Calculated properties

When the band of the rock of CH2 bonded to C and N (mixed with the rock of CH3 bonded to C; the 3rd highest in wavenumber of 3 such; 3 modes per cell) at the reacting site after the step O-H* + Hf(NEt2)4 → O-Hf(NEt2)3* + HNEt2 on α-cristobalite SiO2(101) with 4.9 single silanols per nm² (1.6 nm² cell) is calculated with GGA-PBEsol (remark: not checked against measurements; the product may have lower forms), the infrared intensity I⊥ (per cell, field perpendicular to the surface plane) is 3.5 km/mol.